1. lithium aluminum selenide (space group I-42d, #122): r²SCAN+rVV10 density 3.48 g/cm³, energy above competing phases -94 meV/atom, cohesive energy 3.94 eV/atom
2. Zr3O (space group R-3c, #167), (11-23) surface plane: r2SCAN meta-GGA work function 3.7 eV
3. NaPd6Zn2 (space group P42/mnm, #136): r2SCAN meta-GGA formation energy -0.3 eV/atom
4. Mg2Ga2S5 (space group P-3m1, #164): HSE06 hybrid DFT theoretical least direct gap 2.37 eV